| Compound | Symmetry | Case | Functional | Remark | Calculated E_gap [eV] |
|---|---|---|---|---|---|
| intermetallic ScAu6Zn | P4/mmm | at the lattice parameters of TiAu6Zn | HSE06 hybrid DFT | doubtful: it relaxed to a cell whose proportions differ from the given one's by over 8% | 0.00 |